Relaxed structures from a DFT study of Al on Ga's site near the interface of Al2O3 on GaN(0001)

They can include metastable forms and reference structures, such as a clean host or a free molecule. Learned potentials proposed many of the starting structures, and made any amorphous part.

A periodic cell (Al53Ga74H4N75O79, charge +2), relaxed in r2SCAN:
285
Lattice="11.4785 0 0 -0.4415 11.47 0 -0.3313 -0.3754 23.6772" pbc="T T T"
N 7.854 5.499 0.047
N 0.789 10.087 0.042
N 8.731 2.462 0.116
N 2.519 4.006 0.066
N 10.944 4.788 0.117
N 6.531 0.174 0.234
N 0.328 1.689 0.19
N 4.743 6.264 0.176
N 6.957 8.555 0.157
N 3.898 9.364 0.186
N 1.678 7.063 0.252
N 10.035 7.835 0.301
N 9.147 10.896 0.285
Ga 5.148 1.485 0.663
Ga 2.152 2.197 0.687
Ga 7.343 3.742 0.668
Ga 4.3 4.468 0.741
Ga 2.538 10.627 0.734
Ga 8.292 0.736 0.845
Ga 10.468 3.014 0.76
Ga 1.216 5.242 0.785
Ga 9.569 6.006 0.797
Ga 6.548 6.753 0.77
Ga 3.474 7.575 0.811
Ga 0.334 8.359 0.827
Ga 5.659 9.829 0.819
Ga 10.96 11.338 0.79
Ga 8.676 9.091 0.881
N 5.179 1.439 2.665
N 2.107 2.199 2.669
N 10.499 2.971 2.72
N 7.392 3.728 2.678
N 4.301 4.487 2.712
N 1.224 5.26 2.737
N 6.527 6.785 2.736
N 2.536 10.619 2.708
N 10.951 11.373 2.74
N 8.283 0.691 2.779
N 9.61 6.013 2.755
N 3.432 7.56 2.755
N 0.351 8.327 2.769
N 8.719 9.091 2.81
N 5.644 9.853 2.763
Ga 3.428 0.931 3.338
Ga 5.638 3.21 3.328
Ga 6.505 0.182 3.364
Ga 0.351 1.694 3.355
Ga 8.726 2.482 3.368
Ga 2.544 3.97 3.355
Ga 10.941 4.745 3.384
Ga 7.84 5.495 3.359
Ga 4.76 6.268 3.353
Ga 1.67 7.038 3.389
Ga 10.056 7.8 3.387
Ga 6.955 8.566 3.403
Ga 3.866 9.352 3.369
Ga 0.793 10.108 3.398
Ga 9.178 10.883 3.397
N 6.515 0.178 5.316
N 3.418 0.93 5.301
N 0.343 1.687 5.318
N 8.737 2.466 5.326
N 5.639 3.22 5.292
N 2.534 3.978 5.318
N 10.939 4.745 5.341
N 7.846 5.512 5.314
N 4.754 6.286 5.31
N 1.659 7.036 5.34
N 10.058 7.803 5.339
N 6.963 8.584 5.348
N 3.861 9.352 5.324
N 0.779 10.1 5.344
N 9.182 10.877 5.348
Ga 5.178 1.445 5.948
Ga 4.308 4.497 5.926
Ga 11.386 -0.088 5.999
Ga 8.283 0.68 5.964
Ga 2.097 2.197 5.977
Ga 10.504 2.96 5.983
Ga 7.401 3.735 5.955
Ga 1.218 5.258 5.993
Ga 9.606 6.023 5.973
Ga 6.524 6.793 5.953
Ga 3.423 7.563 5.955
Ga 0.338 8.318 5.991
Ga 8.741 9.089 5.98
Ga 5.628 9.868 5.961
Ga 2.535 10.625 5.979
N 8.295 0.659 7.914
N 5.173 1.44 7.891
N 2.095 2.19 7.935
N 10.52 2.941 7.94
N 7.415 3.73 7.902
N 4.314 4.502 7.867
N 9.608 6.014 7.921
N 6.54 6.805 7.894
N 3.422 7.563 7.901
N 0.346 8.302 7.937
N 8.767 9.079 7.928
N 5.631 9.873 7.904
N 2.526 10.616 7.926
N -0.07 -0.11 7.953
N 1.216 5.253 7.96
Ga 5.637 3.221 8.51
Ga 2.574 3.968 8.549
Ga 4.769 6.289 8.496
Ga 6.981 8.605 8.526
Ga 3.865 9.35 8.546
Ga 6.514 0.192 8.561
Ga 3.424 0.916 8.59
Ga 0.35 1.654 8.641
Ga 8.741 2.44 8.552
Ga 10.906 4.736 8.591
Ga 7.846 5.519 8.569
Ga 1.674 7.048 8.594
Ga 10.073 7.777 8.609
Ga 0.788 10.062 8.641
Ga 9.197 10.867 8.589
N 5.632 3.245 10.43
N 4.777 6.315 10.412
N 6.992 8.662 10.45
N 6.491 0.245 10.499
N 3.396 0.907 10.536
N 8.745 2.439 10.482
N 2.601 3.97 10.5
N 7.817 5.531 10.524
N 3.854 9.367 10.475
N 9.223 10.875 10.528
N 0.346 1.617 10.624
N 10.875 4.733 10.554
N 1.667 7.047 10.569
N 10.112 7.755 10.555
N 0.79 9.956 10.6
Ga 1.222 5.218 11.008
Ga 7.394 3.716 11.058
Ga 4.374 4.551 11.08
Ga 6.505 6.867 11.088
Ga 3.474 7.585 11.094
Ga 8.781 9.099 11.105
Ga 5.628 9.922 11.077
Ga 8.279 0.663 11.191
Ga 5.139 1.512 11.177
Ga 2.121 2.204 11.204
Ga 10.478 2.92 11.162
Ga 2.523 10.592 11.221
Ga 9.541 6.024 11.291
Al 0.335 8.213 11.291
Ga -0.505 11.253 11.318
H 8.321 0.572 12.721
O 1.111 5.026 12.831
O 6.583 7.396 12.84
O 4.773 1.935 12.944
O 7.322 3.349 12.867
O 4.794 4.781 12.908
O 3.894 7.52 12.882
O 9.077 8.96 12.926
O 5.32 10.026 12.878
O 1.841 2.445 13.025
O 10.405 3.007 13.085
O 9.041 6.134 13.136
O 0.244 7.837 13.078
O -0.252 10.706 13.107
O 2.543 10.813 13.086
Al 8.14 7.673 13.68
Al 5.611 3.303 13.751
Al 0.529 3.591 13.794
Al 5.295 8.417 13.817
Al 8.733 2.913 13.9
Al 4.055 6.077 13.907
Al 0.858 6.391 13.923
Al 4.145 10.939 13.959
Al 10.56 9.201 14.097
Al 1.136 11.097 14.333
Al 2.87 2.372 14.492
O 8.674 1.334 14.745
O 2.45 6.197 14.734
O -0.257 5.252 14.835
Al 9.366 5.747 14.921
O 6.965 8.641 14.851
O 5.566 0.492 15.01
O 4.134 3.582 14.98
O 4.259 9.452 14.976
O 5.083 6.875 15.068
O 9.653 7.641 15.094
O 0.457 0.747 15.232
O 3.096 0.707 15.179
O 6.676 2.989 15.216
O 8.982 4.04 15.181
O 0.696 9.548 15.212
O 9.442 10.267 15.223
O 1.394 3.122 15.33
Al 10.171 0.522 15.387
Al 7.05 1.188 15.597
O 7.544 5.972 15.654
Al 7.957 9.664 15.942
Al 6.503 7.34 16.133
Al 7.46 4.247 16.277
Al 4.529 0.856 16.501
Al 2.474 6.53 16.472
Al 0.653 2.026 16.645
Al -0.103 5.164 16.644
O 7.262 11.115 16.571
Al 4.325 3.968 16.71
Al 4.098 9.196 16.668
O 10.338 1.555 16.81
O 0.759 6.677 16.797
O 2.651 8.231 16.843
Al 0.955 8.95 16.868
O 9.761 5.849 16.962
Al 9.595 7.628 17.032
O 7.957 8.294 17.083
O 6.163 1.471 17.21
O 3.807 2.37 17.265
O 5.905 4.541 17.343
O 3.191 5.214 17.396
O 5.342 8.08 17.358
O 10.732 8.919 17.434
O 0.124 3.659 17.505
O 4 10.781 17.475
O 8.496 3.852 17.767
Al 9.504 2.466 18.033
Al 7.131 0.376 18.087
O 1.526 1.423 18.136
O 1.533 9.82 18.449
Al 9.054 5.378 18.703
O 8.487 1.187 18.765
Al 3.268 2.311 18.947
O 9.674 7.22 19.012
Al 5.067 7.687 19.064
Al 10.274 9.34 19.107
Al 1.54 -0.037 19.176
Al 5.877 4.641 19.168
O 5.909 10.804 19.268
O -0.63 11.053 19.287
Al 0.313 3.493 19.371
O 2.145 3.684 19.393
Al 2.913 5.336 19.371
O 4.634 6.017 19.406
O 1.64 6.648 19.432
O 3.742 8.821 19.447
O 8.687 10.138 19.39
Al 4.098 10.66 19.373
O 10.552 2.231 19.47
O 10.688 4.969 19.477
O 3.388 0.598 19.605
Al 1.931 8.452 19.646
Al 9.868 0.526 19.686
O 4.806 3.269 19.656
O 7.514 5.212 19.702
Al -0.222 6.684 19.837
O 6.492 8.1 19.947
Al 7.113 9.692 19.873
O 0.092 8.518 20.088
O 1.574 -0.292 21.131
O 0.52 3.618 21.313
O 3.027 5.162 21.307
O 3.976 10.627 21.339
O 9.33 0.649 21.421
O 6.717 2.075 21.356
Al 5.226 2.94 21.521
O 5.79 4.769 21.545
O 2.026 8.636 21.474
O 3.406 2.287 21.558
O 8.943 3.861 21.583
Al 7.584 5.134 21.63
O 10.777 6.33 21.577
O 7.232 9.763 21.648
Al 3.155 0.458 21.66
O 8.01 6.919 21.736
Al 2.227 3.647 21.831
O 4.825 7.64 21.755
O 10.02 9.269 21.765
Al 0.466 9.588 21.758
Al 8.335 2.139 21.896
Al 10.594 4.523 21.895
Al 6.623 8.072 21.883
Al 4.469 5.898 21.983
Al 3.655 9.001 21.995
Al 9.615 7.534 22.146
Al 8.758 10.487 22.134
H -0.026 1.294 22.845
H 6.234 -0.23 22.889
H 1.344 6.717 22.908
N 3.083 0.511 23.652
N 5.254 2.864 23.658

A periodic cell (Al53Ga74H4N75O79, charge -1, net moment 1 μB), relaxed in r2SCAN:
285
Lattice="11.4785 0 0 -0.4415 11.47 0 -0.3313 -0.3754 23.6772" pbc="T T T"
N 7.862 5.498 0.028
N 0.794 10.088 0.027
N 8.739 2.458 0.103
N 2.524 4.006 0.071
N 10.954 4.787 0.12
N 6.962 8.555 0.145
N 6.539 0.173 0.226
N 0.336 1.689 0.183
N 4.749 6.265 0.164
N 1.684 7.062 0.245
N 3.906 9.365 0.185
N 10.045 7.835 0.285
N 9.156 10.892 0.278
Ga 5.159 1.486 0.67
Ga 2.158 2.194 0.7
Ga 7.353 3.74 0.673
Ga 4.311 4.467 0.749
Ga 2.544 10.628 0.743
Ga 10.474 3.009 0.77
Ga 1.225 5.243 0.802
Ga 9.575 6.005 0.803
Ga 6.556 6.751 0.773
Ga 3.481 7.573 0.819
Ga 0.343 8.358 0.831
Ga 5.669 9.83 0.828
Ga 10.968 11.338 0.797
Ga 8.299 0.733 0.85
Ga 8.684 9.086 0.885
N 5.183 1.443 2.658
N 2.11 2.202 2.668
N 10.499 2.972 2.718
N 7.392 3.73 2.669
N 4.305 4.49 2.708
N 1.225 5.263 2.74
N 9.609 6.015 2.749
N 6.529 6.787 2.729
N 2.538 10.622 2.705
N 10.951 11.374 2.736
N 8.285 0.692 2.775
N 3.435 7.563 2.753
N 0.351 8.331 2.763
N 8.72 9.091 2.805
N 5.647 9.855 2.761
Ga 3.43 0.936 3.344
Ga 5.637 3.215 3.334
Ga 6.505 0.186 3.37
Ga 0.351 1.697 3.361
Ga 8.723 2.485 3.373
Ga 2.546 3.975 3.362
Ga 10.939 4.749 3.389
Ga 7.837 5.498 3.364
Ga 4.76 6.272 3.36
Ga 1.67 7.044 3.394
Ga 10.056 7.803 3.392
Ga 6.954 8.568 3.409
Ga 3.866 9.357 3.375
Ga 0.793 10.112 3.402
Ga 9.177 10.884 3.402
N 6.514 0.178 5.319
N 3.421 0.93 5.304
N 0.342 1.687 5.319
N 8.734 2.466 5.329
N 5.64 3.22 5.295
N 2.536 3.979 5.32
N 10.938 4.745 5.342
N 7.844 5.512 5.317
N 4.755 6.286 5.314
N 1.659 7.038 5.34
N 10.057 7.803 5.341
N 3.862 9.352 5.327
N 0.78 10.101 5.345
N 9.18 10.877 5.35
N 6.962 8.584 5.351
Ga 4.311 4.494 5.93
Ga 11.387 -0.091 5.997
Ga 8.283 0.677 5.969
Ga 5.182 1.443 5.953
Ga 2.1 2.196 5.975
Ga 10.503 2.958 5.981
Ga 7.401 3.733 5.959
Ga 1.22 5.257 5.99
Ga 9.606 6.02 5.973
Ga 6.525 6.791 5.956
Ga 3.426 7.562 5.956
Ga 0.34 8.316 5.989
Ga 8.742 9.086 5.981
Ga 5.63 9.867 5.965
Ga 2.538 10.623 5.98
N 8.283 0.664 7.924
N 5.167 1.445 7.902
N 2.09 2.193 7.939
N 10.509 2.945 7.943
N 7.405 3.734 7.914
N 4.309 4.505 7.876
N 9.601 6.017 7.926
N 6.532 6.81 7.902
N 3.415 7.568 7.907
N 0.339 8.306 7.939
N 8.76 9.083 7.934
N 5.625 9.88 7.915
N 2.522 10.62 7.932
N -0.081 -0.107 7.955
N 1.21 5.257 7.964
Ga 8.73 2.445 8.548
Ga 5.625 3.227 8.515
Ga 2.563 3.974 8.539
Ga 4.758 6.296 8.491
Ga 6.971 8.613 8.521
Ga 3.857 9.357 8.543
Ga 6.501 0.201 8.569
Ga 3.415 0.922 8.584
Ga 0.339 1.66 8.625
Ga 10.899 4.74 8.582
Ga 7.835 5.525 8.563
Ga 1.665 7.053 8.587
Ga 10.065 7.783 8.599
Ga 0.78 10.068 8.629
Ga 9.186 10.874 8.582
N 4.765 6.32 10.416
N 6.47 0.254 10.525
N 3.387 0.909 10.544
N 8.733 2.445 10.491
N 5.62 3.245 10.451
N 2.593 3.973 10.503
N 7.807 5.533 10.531
N 6.984 8.664 10.457
N 3.848 9.368 10.484
N 9.207 10.88 10.531
N 0.333 1.617 10.622
N 10.868 4.734 10.562
N 1.658 7.048 10.58
N 10.106 7.758 10.559
N 0.781 9.957 10.602
Ga 1.217 5.216 10.998
Ga 10.472 2.918 11.144
Ga 7.387 3.715 11.053
Ga 4.366 4.558 11.071
Ga 6.497 6.868 11.07
Ga 3.466 7.584 11.088
Ga 8.777 9.099 11.087
Ga 5.622 9.922 11.07
Ga 8.271 0.662 11.187
Ga 5.117 1.52 11.192
Ga 2.106 2.204 11.175
Ga 2.517 10.591 11.202
Ga 9.535 6.023 11.271
Al 0.331 8.214 11.276
Ga -0.514 11.25 11.293
H 8.302 0.604 12.721
O 1.118 5.012 12.836
O 6.563 7.388 12.839
O 7.31 3.355 12.881
O 4.785 4.799 12.915
O 3.87 7.518 12.894
O 9.063 8.961 12.926
O 5.316 10.009 12.887
O 4.706 1.986 12.982
O 1.835 2.424 13.013
O 10.408 2.995 13.093
O 9.023 6.138 13.141
O 0.233 7.841 13.086
O -0.263 10.696 13.101
O 2.543 10.817 13.089
Al 8.122 7.671 13.655
Al 5.609 3.337 13.753
Al 0.545 3.561 13.777
Al 5.281 8.397 13.805
Al 8.739 2.908 13.884
Al 4.027 6.075 13.916
Al 0.84 6.379 13.91
Al 4.143 10.906 13.959
Al 10.554 9.194 14.071
Al 1.128 11.11 14.296
Al 2.928 2.371 14.431
O 8.668 1.34 14.757
O -0.278 5.256 14.832
O 2.421 6.211 14.753
Al 9.351 5.747 14.91
O 6.962 8.628 14.852
O 5.561 0.477 15.001
O 4.133 3.62 14.992
O 4.247 9.43 14.984
O 5.073 6.866 15.071
O 9.666 7.639 15.101
O 3.094 0.723 15.19
O 0.447 0.758 15.188
O 6.655 2.986 15.232
O 8.975 4.032 15.178
O 0.708 9.583 15.216
O 9.442 10.256 15.219
O 1.416 3.118 15.321
Al 10.167 0.51 15.364
Al 7.039 1.184 15.589
O 7.53 5.956 15.653
Al 7.96 9.648 15.937
Al 6.498 7.328 16.125
Al 7.462 4.234 16.285
Al 4.518 0.85 16.494
Al 2.429 6.508 16.497
Al 0.666 1.995 16.612
Al -0.145 5.108 16.634
O 7.257 11.098 16.56
Al 4.338 3.971 16.72
Al 4.079 9.172 16.673
O 10.351 1.484 16.816
O 2.606 8.224 16.849
O 0.745 6.563 16.892
Al 0.97 9.061 16.881
O 9.733 5.842 16.957
Al 9.619 7.626 17.019
O 7.97 8.281 17.078
O 6.16 1.45 17.206
O 3.824 2.371 17.276
O 5.92 4.532 17.366
O 3.218 5.222 17.405
O 5.338 8.068 17.354
O 10.757 8.922 17.434
O 0.049 3.59 17.484
O 3.992 10.768 17.464
O 8.511 3.831 17.765
Al 9.56 2.465 18.011
Al 7.151 0.371 18.077
O 1.523 1.401 18.11
O 1.553 9.852 18.458
O 8.505 1.193 18.742
Al 9.061 5.373 18.692
Al 3.302 2.323 18.964
O 9.695 7.236 19.001
Al 5.074 7.685 19.066
Al 10.269 9.316 19.119
Al 1.538 -0.02 19.192
Al 5.892 4.643 19.198
O 2.143 3.684 19.343
O 8.68 10.134 19.348
O 5.913 10.806 19.257
O -0.628 11.034 19.3
Al 0.319 3.487 19.366
O 10.715 4.976 19.422
Al 2.929 5.328 19.371
O 4.647 6.018 19.408
O 3.749 8.823 19.415
Al 4.099 10.663 19.365
O 10.571 2.215 19.479
O 1.675 6.649 19.454
O 3.399 0.606 19.594
Al 1.946 8.455 19.644
Al 9.869 0.517 19.675
O 4.81 3.274 19.664
O 7.537 5.215 19.697
Al -0.196 6.676 19.814
O 6.502 8.101 19.934
Al 7.117 9.693 19.866
O 0.117 8.51 20.073
O 1.583 -0.281 21.125
O 6.735 2.093 21.327
O 0.536 3.637 21.296
O 3.047 5.141 21.296
O 3.98 10.625 21.321
O 9.325 0.638 21.403
O 3.4 2.289 21.539
O 5.805 4.778 21.517
O 10.78 6.319 21.548
O 2.043 8.654 21.463
Al 5.24 2.942 21.552
O 8.965 3.861 21.569
Al 7.603 5.136 21.65
O 7.243 9.764 21.633
Al 3.163 0.46 21.676
O 8.021 6.925 21.718
O 4.829 7.645 21.733
O 10.024 9.267 21.726
Al 0.478 9.595 21.763
Al 8.346 2.139 21.897
Al 2.233 3.647 21.863
Al 10.609 4.521 21.922
Al 6.632 8.073 21.89
Al 4.477 5.899 21.985
Al 3.666 9.007 22.013
Al 9.628 7.53 22.139
Al 8.767 10.485 22.14
H -0.017 1.292 22.839
H 6.244 -0.233 22.882
H 1.351 6.712 22.902
N 3.092 0.511 23.642
N 5.259 2.867 23.635

A periodic cell (Al53Ga74H4N75O79), relaxed in r2SCAN:
285
Lattice="11.4785 0 0 -0.4415 11.47 0 -0.3313 -0.3754 23.6772" pbc="T T T"
N 7.861 5.499 0.039
N 0.794 10.089 0.036
N 8.74 2.459 0.111
N 2.525 4.007 0.081
N 10.953 4.787 0.125
N 6.539 0.174 0.234
N 0.336 1.689 0.192
N 4.748 6.266 0.172
N 6.963 8.556 0.152
N 3.905 9.366 0.19
N 1.684 7.063 0.253
N 10.044 7.834 0.292
N 9.155 10.891 0.284
Ga 5.159 1.486 0.675
Ga 2.158 2.196 0.704
Ga 7.354 3.74 0.676
Ga 2.545 10.629 0.745
Ga 10.474 3.01 0.772
Ga 4.312 4.469 0.754
Ga 1.224 5.244 0.804
Ga 9.575 6.005 0.805
Ga 6.556 6.752 0.775
Ga 3.481 7.575 0.821
Ga 0.342 8.359 0.834
Ga 5.669 9.829 0.829
Ga 10.966 11.338 0.799
Ga 8.3 0.734 0.853
Ga 8.684 9.085 0.887
N 5.184 1.443 2.665
N 2.111 2.203 2.675
N 10.502 2.973 2.723
N 7.395 3.73 2.676
N 4.306 4.491 2.716
N 1.227 5.264 2.745
N 6.53 6.788 2.734
N 2.54 10.623 2.71
N 10.953 11.375 2.741
N 8.288 0.693 2.779
N 9.612 6.015 2.755
N 3.436 7.564 2.757
N 0.354 8.331 2.768
N 8.723 9.092 2.809
N 5.648 9.855 2.765
Ga 3.431 0.936 3.345
Ga 5.64 3.216 3.335
Ga 6.507 0.186 3.37
Ga 0.353 1.697 3.362
Ga 8.726 2.486 3.373
Ga 2.547 3.977 3.363
Ga 10.941 4.75 3.39
Ga 7.84 5.499 3.364
Ga 4.762 6.274 3.361
Ga 1.672 7.044 3.395
Ga 10.058 7.803 3.392
Ga 6.956 8.569 3.409
Ga 3.868 9.358 3.375
Ga 0.795 10.113 3.404
Ga 9.179 10.884 3.402
N 6.517 0.179 5.319
N 3.422 0.933 5.306
N 0.346 1.689 5.32
N 8.739 2.467 5.329
N 5.642 3.221 5.296
N 2.538 3.981 5.322
N 10.941 4.746 5.345
N 7.848 5.514 5.316
N 4.757 6.288 5.314
N 1.662 7.039 5.342
N 10.061 7.804 5.341
N 3.865 9.354 5.327
N 0.783 10.103 5.346
N 9.184 10.878 5.35
N 6.966 8.585 5.351
Ga 4.314 4.496 5.928
Ga 11.391 -0.089 5.998
Ga 8.287 0.678 5.965
Ga 5.184 1.445 5.952
Ga 2.103 2.197 5.976
Ga 10.508 2.959 5.982
Ga 7.405 3.734 5.956
Ga 1.223 5.258 5.992
Ga 9.61 6.022 5.971
Ga 6.529 6.792 5.954
Ga 3.429 7.564 5.956
Ga 0.343 8.318 5.989
Ga 8.746 9.087 5.979
Ga 5.633 9.867 5.962
Ga 2.541 10.625 5.98
N 8.291 0.665 7.918
N 5.172 1.446 7.899
N 2.095 2.195 7.937
N 10.517 2.946 7.943
N 7.412 3.735 7.907
N 4.312 4.507 7.872
N 9.606 6.019 7.923
N 6.538 6.81 7.898
N 3.421 7.569 7.905
N 0.345 8.308 7.937
N 8.766 9.084 7.93
N 5.631 9.878 7.909
N 2.527 10.622 7.93
N -0.073 -0.104 7.955
N 1.215 5.258 7.964
Ga 8.736 2.447 8.545
Ga 5.632 3.229 8.508
Ga 2.569 3.974 8.542
Ga 4.764 6.297 8.49
Ga 6.977 8.612 8.518
Ga 3.862 9.359 8.542
Ga 6.509 0.199 8.559
Ga 3.42 0.925 8.586
Ga 0.347 1.662 8.63
Ga 10.902 4.742 8.581
Ga 7.841 5.525 8.56
Ga 1.67 7.056 8.586
Ga 10.07 7.785 8.597
Ga 0.787 10.07 8.63
Ga 9.192 10.875 8.58
N 5.628 3.25 10.436
N 4.771 6.32 10.413
N 6.992 8.662 10.45
N 6.484 0.248 10.507
N 3.393 0.916 10.541
N 8.738 2.448 10.483
N 2.596 3.975 10.503
N 7.814 5.535 10.523
N 3.852 9.371 10.481
N 9.215 10.882 10.526
N 0.344 1.624 10.626
N 10.873 4.737 10.555
N 1.663 7.052 10.574
N 10.112 7.76 10.554
N 0.788 9.963 10.598
Ga 1.221 5.221 10.997
Ga 10.475 2.921 11.143
Ga 7.392 3.718 11.05
Ga 4.372 4.556 11.069
Ga 6.503 6.868 11.069
Ga 3.473 7.585 11.084
Ga 8.782 9.101 11.086
Ga 5.631 9.92 11.063
Ga 8.278 0.664 11.181
Ga 5.139 1.516 11.173
Ga 2.119 2.209 11.198
Ga 2.525 10.598 11.205
Ga 9.539 6.026 11.268
Al 0.337 8.219 11.275
Ga -0.508 11.254 11.292
H 8.311 0.608 12.715
O 1.109 5.028 12.831
O 6.572 7.386 12.833
O 7.316 3.369 12.875
O 4.771 4.783 12.913
O 3.874 7.513 12.887
O 9.069 8.963 12.921
O 5.329 10.004 12.877
O 4.775 1.944 12.951
O 1.836 2.451 13.036
O 10.399 3.004 13.082
O 9.033 6.139 13.131
O 0.239 7.852 13.083
O -0.257 10.706 13.097
O 2.55 10.832 13.09
Al 5.604 3.315 13.743
Al 8.13 7.674 13.655
Al 0.519 3.59 13.784
Al 5.287 8.392 13.803
Al 8.731 2.908 13.883
Al 4.025 6.072 13.913
Al 0.839 6.39 13.914
Al 4.16 10.907 13.941
Al 10.557 9.204 14.07
Al 1.129 11.128 14.302
Al 2.858 2.395 14.506
O 8.657 1.338 14.752
O -0.282 5.251 14.822
O 2.421 6.211 14.753
O 6.963 8.626 14.849
Al 9.347 5.745 14.907
O 5.542 0.476 15.01
O 4.12 3.603 14.991
O 4.248 9.43 14.973
O 5.076 6.863 15.062
O 9.668 7.635 15.095
O 3.057 0.74 15.21
O 0.427 0.773 15.183
O 6.652 2.986 15.226
O 8.979 4.027 15.179
O 0.706 9.601 15.217
O 9.438 10.252 15.216
O 1.368 3.142 15.348
Al 10.149 0.508 15.367
Al 7.028 1.183 15.591
O 7.531 5.953 15.642
Al 7.955 9.648 15.94
Al 6.499 7.324 16.122
Al 7.463 4.232 16.283
Al 4.505 0.848 16.498
Al 2.423 6.503 16.501
Al 0.633 1.984 16.631
Al -0.153 5.084 16.628
O 7.254 11.1 16.561
Al 4.342 3.971 16.72
Al 4.074 9.169 16.663
O 10.33 1.459 16.834
O 2.594 8.225 16.844
O 0.745 6.525 16.899
Al 0.973 9.088 16.884
O 9.731 5.836 16.955
Al 9.623 7.621 17.016
O 7.972 8.276 17.075
O 6.15 1.451 17.208
O 3.815 2.375 17.277
O 5.332 8.065 17.349
O 5.921 4.535 17.362
O 3.224 5.222 17.407
O 10.763 8.917 17.434
O 0.005 3.572 17.501
O 3.981 10.764 17.462
O 8.504 3.83 17.768
Al 9.557 2.467 18.024
Al 7.145 0.376 18.08
O 1.511 1.4 18.116
O 1.552 9.859 18.468
Al 9.059 5.371 18.694
O 8.494 1.196 18.757
Al 3.296 2.326 18.965
O 9.695 7.232 19.001
Al 5.071 7.685 19.063
Al 10.266 9.312 19.118
Al 1.531 -0.017 19.203
Al 5.89 4.644 19.192
O 2.135 3.685 19.347
O 5.905 10.806 19.257
O -0.633 11.03 19.309
Al 0.31 3.481 19.38
O 10.705 4.97 19.444
Al 2.926 5.328 19.373
O 4.646 6.018 19.415
O 3.745 8.82 19.423
O 8.677 10.13 19.356
Al 4.091 10.661 19.362
O 10.564 2.208 19.497
O 1.672 6.649 19.46
O 3.393 0.609 19.6
Al 1.941 8.454 19.649
Al 9.861 0.512 19.681
O 4.807 3.277 19.667
O 7.532 5.214 19.703
Al -0.198 6.674 19.817
O 6.496 8.102 19.939
Al 7.109 9.695 19.87
O 0.112 8.511 20.079
O 1.578 -0.277 21.137
O 6.73 2.091 21.342
O 0.535 3.632 21.309
O 3.043 5.141 21.303
O 3.976 10.627 21.327
O 9.322 0.635 21.413
O 5.802 4.777 21.532
O 2.038 8.655 21.471
O 3.402 2.291 21.552
Al 5.237 2.945 21.553
O 8.961 3.861 21.58
Al 7.6 5.135 21.65
O 10.781 6.322 21.558
O 7.238 9.763 21.64
Al 3.162 0.462 21.678
O 8.019 6.924 21.726
O 4.827 7.645 21.744
O 10.023 9.266 21.74
Al 0.474 9.596 21.766
Al 8.345 2.137 21.901
Al 2.233 3.648 21.869
Al 10.606 4.522 21.92
Al 6.629 8.073 21.891
Al 4.475 5.899 21.988
Al 3.662 9.007 22.013
Al 9.626 7.529 22.144
Al 8.763 10.483 22.144
H -0.016 1.294 22.848
H 6.243 -0.231 22.889
H 1.35 6.714 22.909
N 3.091 0.513 23.652
N 5.259 2.867 23.65
